{"compound": "fct FePt", "system": "transition: Curie", "method": "r2SCAN disordered spins", "T_C^MFA (disordered spins) [K]": 1289}